First-principles data

argutite (germania), (001) slab, thickness t = 7.2 Å / PBE (remark: doubtful: it includes the strain energy of another functional's geometry) / E_surf 2.02 J m-2
InGaAl2N4 (I-4), (100) surface, 4.6 Å film / PBE / E_surf 2.18 J m-2
corundum (aluminum oxide), (0001) slab, thickness t = 10.8 Å / PW91 (remark: doubtful: it includes the strain energy of another functional's geometry) / E_surf 1.60 J m-2; vs experimental value: Al2O3 (R-3c): mean surface energy 1 J/m² (from equilibrium with liquid nickel, sessile drop)
vacancy-ordered double perovskite Cs2PtBr6 (Fm-3m), (110) surface, 15.6 Å film / PET-OMAD-S (machine-learned potential) / E_surf 0.09 J m-2
aluminum nitride(10-10) surface, thickness t = 8.1 Å / LDA (remark: doubtful: it includes the strain energy of another functional's geometry) / E_surf 2.35 J m-2
ordered In0.5Al0.5P(11-20) surface (P3m1), thickness t = 10.0 Å / LDA (remark: doubtful: it includes the strain energy of another functional's geometry) / E_surf 0.80 J m-2
Mg2Li(10-10) surface (R32), thickness t = 7.9 Å / LDA (remark: doubtful: it includes the strain energy of another functional's geometry) / E_surf 0.86 J m-2
beta-cristobalite silica(110) surface (I-42d), thickness t = 12.5 Å / PET-OMAD-S (machine-learned potential) / E_surf 1.99 J m-2; vs experimental value: SiO2 (amorphous): mean surface energy 0.259 J/m² (296 K, surface enthalpy, dried precipitated silica gel, heat of solution calorimetry)
Au2Sr(11-20) surface (P6/mmm), thickness t = 9.6 Å / PBE / E_surf 0.70 J m-2
ordered CdS0.5Se0.5(11-20) surface (P3m1), thickness t = 8.4 Å / PET-MAD-S 1.6 (machine-learned potential) / E_surf 0.35 J m-2
CuYAs2(100) surface (P4/nmm), thickness t = 3.9 Å / r2SCAN / E_surf 1.02 J m-2
TaNbAsP (Pc), (010) surface, 4.8 Å film / SevenNet-l3i5 (machine-learned potential) / E_surf 1.41 J m-2
wurtzite GaAs (P63mc), (10-10) surface, 10.4 Å film / PBE (remark: doubtful: it includes the strain energy of another functional's geometry) / E_surf 0.48 J m-2; vs experimental value: GaAs (F-43m): surface energy 0.76 J/m² (single crystal, (110) face, double cantilever beam)
scheelite-type SrMoO4 (I41/a), (001) surface, 9.1 Å film / SevenNet-l3i5 (machine-learned potential) / E_surf 0.39 J m-2
FeB-type zirconium monosilicide(001) surface, thickness t = 10.6 Å / PBEsol / E_surf 2.53 J m-2
ordered Hf0.5Zr0.5(11-20) surface (P-6m2), thickness t = 4.8 Å / PET-OMat-S (machine-learned potential) / E_surf 1.64 J m-2
calcium zirconium sulfide(010) surface (Pnma), thickness t = 7.4 Å / PBEsol / E_surf 0.70 J m-2
AlB2P2As(11-20) surface (P3m1), thickness t = 10.0 Å / r2SCAN (remark: doubtful: it includes the strain energy of another functional's geometry) / E_surf 0.56 J m-2
SnGe2SeTe2(11-20) surface (P3m1), thickness t = 8.3 Å / rSCAN (remark: doubtful: it includes the strain energy of another functional's geometry) / E_surf 0.20 J m-2
delafossite CuLaO2(10-10) surface, thickness t = 6.7 Å / r²SCAN+D4 / E_surf 1.42 J m-2
MnP-type NiSi (Pnma), (001) surface, 11.2 Å film / r2SCAN (remark: doubtful: it includes the strain energy of another functional's geometry) / E_surf 1.99 J m-2
ordered PbSe0.6Te0.4(100) surface (C2/m), thickness t = 6.5 Å / revPBE (remark: doubtful: it includes the strain energy of another functional's geometry) / E_surf 0.35 J m-2
MoWNb(11-20) surface (P3m1), thickness t = 9.0 Å / SevenNet-l3i5 (machine-learned potential) / E_surf 2.54 J m-2
NiPtSi2(100) surface (Pmn21), thickness t = 7.0 Å / RPBE (remark: doubtful: it includes the strain energy of another functional's geometry) / E_surf 1.42 J m-2